First-principles data

| compound | space group | system | theory | remark | surface energy [J/m²] |
|---|---|---|---|---|---|
| ordered InSe0.75S0.25 | R3m | (01-18) face | r2SCAN+rVV10 | may be polar | 0.51 |
| CoMn6Os | Cmmm | (311) face | r²SCAN | - | 2.29 |
| Ca2GeRh3 | R-3m | (01-12) face | r²SCAN | - | 1.34 |
| Tl3AsS3 | R3m | (0001) surface | r2SCAN+rVV10 | - | 0.32 |
| As3SbTe6 | P21/m | (102) face | r2SCAN+rVV10 | - | 0.28 |
| Ti2Nb3Mo4 | P-3m1 | (02-23) surface | r2SCAN+rVV10 | - | 3.07 |
| CaMg3Zn | P21/m | (210) face | r²SCAN | - | 0.74 |
| Co3SiU2 | P63/mmc | (10-11) face | r²SCAN | - | 2.25 |
| Y3NbO | Pm-3m | (111) surface | r2SCAN+rVV10 | - | 1.41 |
| zinc-blende CdSe | F-43m | (211) face | r²SCAN | - | 0.50 |
| CaCr4C4 | I4/m | (100) surface | r²SCAN | - | 1.82 |
| Fe5Si | P-3m1 | (01-12) face | r²SCAN | - | 2.28 |